Simulation summary

formula; symmetry; system; theory; remark; result
gaseous Se(NH2)⁺; -; singlet, cation of: amidoselenium; ωB97X-D3(BJ); -; "harmonic wavenumber (mode 1 of 6 in ascending order) 797 cm-1; harmonic wavenumber (mode 2 of 6 in ascending order) 922 cm-1; harmonic wavenumber (mode 3 of 6 in ascending order) 978 cm-1; harmonic wavenumber (mode 4 of 6 in ascending order) 1609 cm-1; harmonic wavenumber (mode 5 of 6 in ascending order) 3467 cm-1; harmonic wavenumber (mode 6 of 6 in ascending order) 3583 cm-1"
C₂H₂(ad) → 2 CH(ad) on Rh(111) (CHC precoverage: 3.0 nm⁻²); -; supercell area of 1.01 nm²; RPBE//rev-vdW-DF2; -; "activation barrier from the adsorbed reactant 0.90 eV; reverse activation barrier from the separately adsorbed products 1.50 eV"
Mo(110), with half a layer of O in threefold hollows (2×1); -; "surface O atom (bonded to 3 Mo, and to Si of the adsorbate; 0.3 Å above the adsorbate-free surface's top heavy atom) beside the adsorbed product of the step SiMe3(NMe2) → SiMe3* + NMe2*, coverage 0.89 per nm²"; r2SCAN on r2SCAN+rVV10 geometries; the product may have lower forms; "Bader charge of O (ground state) -1.43 e; Bader charge of O (with the core hole, counting its charge) -0.92 e"
elementary step SiI₂* → SiI* + I* on the Si-terminated (011) surface of IrSi (axes b < a < c); -; -; rev-vdW-DF2; -; "Si-I distance in the transition state (breaking bond) 3.04 Å; magnitude of the transition state's imaginary frequency (rigid slab) 25 cm-1; net Bader charge on the adsorbate in the transition state 0.34 e; zero-point correction to the forward barrier -0.02 eV"
amorphous In-Ga-Zn oxide (In:Ga:Zn = 2:1:2); -; "O atom (bonded to 2 In and 2 Zn; 3.92 Å from the defect) at interstitial H (charge +1; as a hydroxyl; nearest metals Zn at 2.4 Å, In at 2.5 Å, Ga at 2.5 Å, Ga at 2.5 Å and Zn at 2.6 Å)"; DFT-r2SCAN; "not checked against measurements; a learned potential made the glass; without the cell's charged background, about 0.2 eV higher per unit of positive charge; with the core hole its sign may differ"; "initial-state O 1s binding-energy shift (relative to its element's mean in the defect-free film) -0.26 eV; initial-state O 1s binding-energy shift (relative to the same atom without the defect) 0.11 eV"
initially bare Ru(10-10), after adsorbing 6.5 O per nm²; -; 0.92 nm² cell; r2SCAN+rVV10; "r2SCAN+rVV10's magnetism here may be an artefact; this method missed its lab check on level shifts"; "work function 5.68 eV; change in work function from the unmodified surface 0.82 eV"
dissociation of adsorbed BH₂ into adsorbed BH and H on Ir(111); -; -; r2SCAN+rVV10//rev-vdW-DF2; the same calculation in rev-vdW-DF2 missed its lab check; activation barrier from the adsorbed reactant 0.03 eV
α-cristobalite SiO₂(101) slab with 4.9 single Si–OH groups per square nanometer of surface; -; "reaction O-Si(OEt)3* + H → O-Si(OEt)2(OCHMe)* + H2 (hydrogen abstraction by a radical; following O-H* + Si(OEt)4 → O-Si(OEt)3* + EtOH; the grafted Si is bonded to one O of the surface), cell area 1.63 nm²"; HSE06-D3(BJ)//r2SCAN+rVV10; "not checked against measurements; no other adsorption site was searched"; adsorption energy before reaction (negative if bound) 0.03 eV
gaseous InCl2I⁻; -; doublet, anion of: dichloroiodoindium; ωB97X-D3(BJ); -; "harmonic wavenumber (mode 1 of 6 in ascending order) 62 cm-1; harmonic wavenumber (mode 2 of 6 in ascending order) 74 cm-1; harmonic wavenumber (mode 3 of 6 in ascending order) 97 cm-1; harmonic wavenumber (mode 4 of 6 in ascending order) 178 cm-1; harmonic wavenumber (mode 5 of 6 in ascending order) 294 cm-1; harmonic wavenumber (mode 6 of 6 in ascending order) 296 cm-1"
(001)-oriented polar orthorhombic Hf₀.₅Zr₀.₅O₂ (space group Pca2_1) between short-circuited (110)-oriented tungsten electrodes; -; 8 cation planes thick, ordered alloy, bcc W strained to fit the film, abrupt single-domain model, polarization counted from cubic fluorite, with Al in place of all the outermost cations and 1/2 O removed for each outermost cation at its top interface, polarized away from the top interface, planes counted from the interface that the polarization points away from; r2SCAN+rVV10; not checked against measurements; "mean cation Bader charge in cation plane 7 2.66 e; mean cation Bader charge in cation plane 8 2.31 e"
amorphous In-Zn-O with In:Zn = 5:1; -; "O atom (bonded to 4 In; 3.19 Å from the defect) at an O vacancy holding one H (charge -1; as H on metal; the missing O was bonded to 3 In; nearest metals In at 1.9 Å, In at 2.0 Å, In at 2.4 Å, In at 2.7 Å and Zn at 4.0 Å)"; HSE06 on r2SCAN geometries; "such values missed their lab check; a learned potential made the glass; the structure isn't a minimum in HSE06; it may ionize in a larger cell; metals trap two of the electrons, and in HSE06 such forms are almost never as stable as charge +1; the sign means little, as η is near 1"; quadrupole coupling C_Q of ¹⁷O -2.31 MHz
isolated Au adatom on Cl-terminated Si(100)-(2×1) (one Cl per dimer atom); -; -; transition-state theory on r2SCAN+rVV10; "this method missed its lab check on barriers; it lies within the top layers, so is no ordinary adatom; only a scale, as the barrier is under 3 kT"; "rate per path of hopping in the easiest direction (100 °C) 5.5e+10 s⁻¹; rate per path of hopping in the easiest direction (250 °C) 1.1e+11 s⁻¹; rate per path of hopping in the easiest direction (400 °C) 1.7e+11 s⁻¹"
one Cr atom on free-standing monolayer h-BN with an isolated B vacancy, rim-substituted by 3 O atoms; -; adsorbed state, 71-atom supercell of the sheet; r2SCAN+rVV10; -; "highest filled level relative to the vacuum (on the atom's side) -3.09 eV; lowest empty level relative to the vacuum (on the atom's side) -1.56 eV"
amorphous InGaZnO4; -; "In atom (neighbours O at 2.08, 2.28, 2.31, 2.38 and 2.47 Å; nearest metal Zn at 2.92 Å; 2.24 Å from the defect) with the most spin in its sphere at an O vacancy holding two H (charge +1; as one H on metal and a hydroxyl; the missing O was bonded to 1 In and 2 Ga; nearest metals Ga at 2.0 Å, Ga at 2.2 Å, In at 2.3 Å, Zn at 2.9 Å and Zn at 3.0 Å)"; LAK on r2SCAN geometries; "a learned potential made the glass; it may ionize in a larger cell; this form is never the stable one in HSE06"; "net s spin on the atom (in its PAW sphere) 0.204 electrons; net p spin on the atom (in its PAW sphere) 0.068 electrons; net d spin on the atom (in its PAW sphere) -0.005 electrons"
Si₃N₄ (amorphous, 4.3 NH₂ + 4.3 NH per nm²); -; "surface Si atom (bonded to 4 N, and to O of the adsorbate; 1.7 Å below the adsorbate-free surface's top heavy atom) beside intact adsorbed O3, adsorbate coverage of 0.86 per nm²"; r2SCAN ΔSCF on r2SCAN+rVV10 geometries; "its lab check passed, but had no case like this; one small patch, and a learned potential made the glass; the surface is metastable, as it has a lower form; at best metastable, as a reacted form is lower"; "core-level Si 2p3/2 binding energy (from the vacuum level of the adsorbate-free surface, calibrated to one measured line) 105.62 eV; core-level Si 2p3/2 binding-energy shift (relative to the substrate's own line) 0.38 eV; initial-state part of the Si 2p3/2 shift (relative to the substrate's own line) 0.36 eV; final-state (screening) part of the Si 2p3/2 shift (relative to the substrate's own line) 0.02 eV"
amorphous In-Ga-O with In:Ga = 3:1; -; O atom (bonded to 2 In and 1 Ga at 1.88 to 2.12 Å), quenched structure 3, no defects; r2SCAN with semicore states; "such values missed their lab check; a learned potential made the glass"; quadrupole coupling C_Q of ¹⁷O -3.93 MHz
parallel bilayer of GaSe-type AlTe on InSe in AbbA AbbA stacking; -; stacking notation starts at the bottom, capitals mark anions, common in-plane lattice imposed on the layers; r2SCAN+rVV10; not checked against measurements; "energy relative to AbbA BccB stacking 81.83 meV per unit cell; interlayer spacing between the facing atomic planes 4.101 Å; electrostatic potential step (vacuum above minus below) 62.0 mV"
tetragonal (P42/nmc) HfO2 with Al on 6.25% of the cation sites and Nb on 6.25% of the cation sites; -; clamped to the polar phase's (001) plane at +2% biaxial strain, in its own lowest orientation, one quasi-random Hf28Al2Nb2O64 cell; DFT (LDA); "not checked against measurements; the tetragonal cell is distorted, and is tetragonal only on average"; mean optical permittivity 5.06
NiSi₂; Fm-3m; O atoms randomly occupying interstitial sites, 2.9 defects per 100 lattice sites, static lattice, directionally averaged; r2SCAN + Kubo-Greenwood on PBEsol geometries; not checked against measurements; "residual resistivity 68.9 μΩ cm; residual resistivity per defect concentration 24 μΩ cm per % of sites"
wurtzite-type AlN with zinc substituted on 25% and tantalum on 12.5% of the cation sites; -; σ = 0, monodomain, single SQS configuration, Al₃₀Zn₁₂Ta₆N₄₈; DFT-HSE06; not checked against measurements; "elastic constant C11 318 GPa; elastic constant C12 132 GPa; elastic constant C13 111 GPa; elastic constant C33 275 GPa; elastic constant C44 91 GPa"
Ga₂O₃ in the amorphous state; -; reaction Ga-O + H2O → Ga-OH + H-O of one molecule with one Ga-O bond, bond selected as typical, Ga–O distance 1.84 Å, first shell of 5 O for the attacked Ga and 3 Ga for the leaving O, Ga–O–Ga angles involving the bond 99°, 129°; transition-state theory on r2SCAN+rVV10; "not checked against measurements; a learned potential made the glass; other bonds change too; may be several orders of magnitude too high; the search is unsure in glasses with a metal; includes the molecule's move from another atom, where it may react more easily; the attacked bond doesn't fully break; no tunnelling or back reaction"; log10 of the rate constant in s⁻¹ (once the molecule is beside the bond, 25 °C) -16.6
non-crystalline In–Ga–Zn oxide with [In]:[Ga]:[Zn] = 3:2:1; -; "O atom (neighbours Ga at 1.93 Å (which has 4 O), In at 2.25 Å (6 O), Zn at 2.25 Å (5 O), In at 2.32 Å (5 O), In at 2.55 Å (6 O); 2.96 Å from the defect) at an O vacancy (charge +1; the missing O was bonded to 1 In, 1 Ga and 1 Zn; nearest metals In at 2.2 Å, Ga at 2.5 Å, Zn at 2.6 Å, Zn at 2.7 Å and In at 3.4 Å)"; DFT-r2SCAN; "not checked against measurements; a learned potential made the glass; it may ionize in a larger cell; this form is never the stable one in HSE06"; "isotropic ¹⁷O hyperfine coupling -110 MHz; principal ¹⁷O hyperfine value (smallest in size) -106 MHz; principal ¹⁷O hyperfine value (middle in size) -107 MHz; principal ¹⁷O hyperfine value (largest in size) -118 MHz"
clean (111) surface of aluminum; -; etch step HF(g) → F (on 1 Al) + H (on 3 Al) (HF breaking its H-F bond), 1.10 nm² supercell; r2SCAN+rVV10; not checked against measurements; "activation barrier (from the adsorbed state) 0.23 eV; transition-state energy (relative to the separated reactants) 0.07 eV; reverse barrier 1.34 eV"
layered hexagonal (held flat) AlN with Lu on 16.7% of the cation sites; -; clamped to the wurtzite phase's (0001) plane at -3% biaxial strain, one quasi-random Al40Lu8N48 cell; HSE06 on r2SCAN+rVV10 geometries; this method missed its lab check; computed band gap (counting any defect levels) 3.96 eV